DFT results

Compound & Space group & System & Theory & Remark & Result \\
\hline
non-crystalline Al2O3 with 7.2 surface OH groups per square nanometer & - & reaction C4H10O3P* + H* → BuPO3H2 at a full inhibitor layer of butylphosphonic acid (bound by BuPO3H2 + OH* → PC4H10O3* + H2O; 5.4 per nm²), 1.11 nm² supercell & transition-state theory on HSE06-D3(BJ)//r²SCAN+rVV10 & r2SCAN+rVV10 missed its lab check on layers' densities and losses; a higher saddle may lie on the way; one patch of a glass that a learned potential made; other bonds change too; the loss may only thin the layer; the slab has a lower form & log10 of the site-normalized net reaction rate in s⁻¹ at 150 °C, with competing channels neglected -2.9; log10 of the site-normalized net reaction rate in s⁻¹ at 250 °C, with competing channels neglected 0.1; log10 of the site-normalized net reaction rate in s⁻¹ at 350 °C, with competing channels neglected 2.2; log10 of the site-normalized net reaction rate in s⁻¹ at 450 °C, with competing channels neglected 3.7 \\
Σ5 (210)[001] symmetric tilt grain boundary in bcc W & - & - & RPBE & the same calculation in r2SCAN missed its lab check & γ_GB 2.534 J/m2 \\
diamond-cubic Ge & Fd-3m & vacancy of Ge next to interstitial F, net spin 1 μB at charge 0 and 2 μB at charge -1 & HSE06 & the spin is unsure & ΔQ (0/-1) 3.69 amu^½ Å; largest shift in atomic position between the relaxed 0 and -1 charge states 0.17 Å \\
zinc-blende AlP & - & arsenic dopant on a phosphorus site, charge state q = 0 & PBEsol & - & diagonal element of the isotropic on-site force-constant matrix of As 11.4 eV/Å² \\